Formula	Space group	Case	Functional	Calculated lowest direct band-gap energy E_dir [eV]
ScGaZnO4	R3m	+1.5% biaxial strain in the (0001) plane	HISS	5.170
PdCs2Se2	Immm, #71	-	DFT-HSE06	2.375